Task: estimate the PBEsol ΔSCF on r²SCAN+rVV10 geometries result for a Cl atom (in AlCl2; bonded to Al) of the adsorbed product of the step O-H* + AlCl3 → O-AlCl2* + HCl on hydroxylated m-HfO2(001) slab with 7.6 bridge-bonded OH per nm² of surface (surface coverage 0.95 nm⁻²) (remark: not checked against measurements; the product may have lower forms).
Answer: ΔBE(Cl 2p3/2) vs. Cl bonded to Al in AlCl3(g) -2.89 eV